Computed values

| Crystal | System | Theory | Remark | Result |
|---|---|---|---|---|
| amorphous Y2O3 | interstitial C | HSE06 | this method failed its lab check; a learned potential made the glass | std. dev. of the +2/-2 charge transition level (above VBM, over sites) 0.16 eV |
| GeSiSe glass (atomic ratio Ge:Si:Se = 17:30:53) | - | r2SCAN with HSE06's shift | a learned potential made the glass; this method failed a lab check: Tauc gap, between like materials | calculated optical band gap (Tauc) 1.609 eV |